Calculated properties

(110) Mo4Cr surface in I4/m, #87, 14.6 Å film
functional: r2SCAN
average nearest-neighbor distance: 2.582 angstrom
film thickness measured between the outermost atomic centers: 13.19 angstrom
minimum interatomic distance: 2.394 angstrom

(001) LiUN2 surface in I4_1/amd, #141, 16.5 Å film
functional: PBEsol
average nearest-neighbor distance: 2.182 angstrom
film thickness measured between the outermost atomic centers: 13.64 angstrom
minimum interatomic distance: 2.162 angstrom

(10-10) Mg3La3Pd2In surface in P-62m, #189, 19.6 Å film
functional: r2SCAN
average nearest-neighbor distance: 2.924 angstrom
film thickness measured between the outermost atomic centers: 18.68 angstrom
minimum interatomic distance: 2.672 angstrom

(110) AuCu2 surface in I4/mmm, #139, 6.5 Å film
functional: r2SCAN
average nearest-neighbor distance: 2.530 angstrom
film thickness measured between the outermost atomic centers: 4.409 angstrom
minimum interatomic distance: 2.470 angstrom

(100) CaNi2O5 surface in Pmmn, #59, 7.2 Å film
functional: r2SCAN
average nearest-neighbor distance: 1.748 angstrom
film thickness measured between the outermost atomic centers: 6.075 angstrom
minimum interatomic distance: 1.419 angstrom

(10-10) BaHfS3 surface in R-3c, #167, 6.1 Å film
functional: HSE06
average nearest-neighbor distance: 2.521 angstrom
film thickness measured between the outermost atomic centers: 6.613 angstrom
minimum interatomic distance: 2.304 angstrom

(11-20) BaAuGa2 surface in R-3m, #166, 6.6 Å film
functional: r2SCAN
average nearest-neighbor distance: 2.794 angstrom
film thickness measured between the outermost atomic centers: 5.014 angstrom
minimum interatomic distance: 2.568 angstrom

YbAl2Ge2, (0001) film, about 14 Å thick, with In for the outermost Al
functional: PBEsol
average nearest-neighbor distance: 2.624 angstrom
thickness excluding van der Waals radii: 11.98 angstrom
minimum distance d_min from a substitution site to any atom in the rest of the slab: 2.568 angstrom

(10-10) Hf2ZrC2N surface in P-3m1, #164, 11.3 Å film
functional: r2SCAN
average nearest-neighbor distance: 2.180 angstrom
film thickness measured between the outermost atomic centers: 9.968 angstrom
minimum interatomic distance: 2.055 angstrom

(101) SrMnSb2 surface in P4/nmm, #129, 12.2 Å film
functional: PBEsol
remark: not the ground state
average nearest-neighbor distance: 2.817 angstrom
film thickness measured between the outermost atomic centers: 10.68 angstrom
minimum interatomic distance: 2.522 angstrom

CaRhSb2 in P4/nmm, (100) surface, 4.3 Å film
functional: r2SCAN
average nearest-neighbor distance: 2.738 angstrom
film thickness measured between the outermost atomic centers: 3.474 angstrom
minimum interatomic distance: 2.537 angstrom

Sr3Ca4, (101) surface slab, about 9 Å thick ({710} on the underlying cubic axes), with Ba for the outermost Ca
functional: PBEsol
average nearest-neighbor distance: 3.859 angstrom
thickness excluding van der Waals radii: 9.106 angstrom
minimum distance d_min from a substitution site to any atom in the rest of the slab: 3.963 angstrom

(11-20) HgZnS2 surface in R3m, #160, 5.9 Å film
functional: HSE06
average nearest-neighbor distance: 2.338 angstrom
film thickness measured between the outermost atomic centers: 4.463 angstrom
minimum interatomic distance: 2.275 angstrom

(010) Ag6ZnGa5 surface in C2/m, #12, 13.1 Å film
functional: r2SCAN
average nearest-neighbor distance: 2.743 angstrom
film thickness measured between the outermost atomic centers: 11.69 angstrom
minimum interatomic distance: 2.653 angstrom

(010) Sc3Mn2PdGe3 surface in Amm2, #38, 11.3 Å film
functional: PBEsol
remark: not the ground state
average nearest-neighbor distance: 2.576 angstrom
film thickness measured between the outermost atomic centers: 10.17 angstrom
minimum interatomic distance: 2.453 angstrom

(010) PdCo3SiGe3 surface in Cm, #8, 3.6 Å film
functional: r2SCAN
average nearest-neighbor distance: 2.236 angstrom
film thickness measured between the outermost atomic centers: 3.151 angstrom
minimum interatomic distance: 2.153 angstrom

(110) ZrTiMoPd surface in F-43m, #216, 6.8 Å film
functional: r2SCAN
average nearest-neighbor distance: 2.722 angstrom
film thickness measured between the outermost atomic centers: 4.659 angstrom
minimum interatomic distance: 2.696 angstrom

Co2Ni in I4/mmm, (110) surface, 8.6 Å film
functional: PBEsol
average nearest-neighbor distance: 2.396 angstrom
film thickness measured between the outermost atomic centers: 6.838 angstrom
minimum interatomic distance: 2.377 angstrom

(100) PtTe5 surface in P2/m, #10, 10.2 Å film
functional: r2SCAN
average nearest-neighbor distance: 2.737 angstrom
film thickness measured between the outermost atomic centers: 8.366 angstrom
minimum interatomic distance: 2.667 angstrom

(001) MgZnTe2 surface in Pnma, #62, 11.5 Å film
functional: HSE06
average nearest-neighbor distance: 2.673 angstrom
film thickness measured between the outermost atomic centers: 9.531 angstrom
minimum interatomic distance: 2.628 angstrom

(001) Y2HfO5 surface in Cmcm, #63, 16.1 Å film
functional: r2SCAN
average nearest-neighbor distance: 2.094 angstrom
film thickness measured between the outermost atomic centers: 14.26 angstrom
minimum interatomic distance: 1.957 angstrom

U2W in I4/mmm, (100) surface, 8.5 Å film
functional: r2SCAN
average nearest-neighbor distance: 2.716 angstrom
film thickness measured between the outermost atomic centers: 6.550 angstrom
minimum interatomic distance: 2.608 angstrom

(11-20) CrMoCN surface in P3m1, #156, 4.2 Å film
functional: r2SCAN
average nearest-neighbor distance: 1.958 angstrom
film thickness measured between the outermost atomic centers: 2.776 angstrom
minimum interatomic distance: 1.856 angstrom

(100) Pd3Bi surface in Pmma, #51, 21.1 Å film
functional: r2SCAN
average nearest-neighbor distance: 2.832 angstrom
film thickness measured between the outermost atomic centers: 19.05 angstrom
minimum interatomic distance: 2.791 angstrom